orthorhombic ordered Zr0.25Hf0.75N in Cmmm by revPBE → N(E) within ~0.2 eV of E_F 0.297 states/eV per atom
rhombohedral Fe4Co in R-3m by DFT-LDA (remark: doubtful) → N(E) within ~0.2 eV of E_F 1.621 states/eV per atom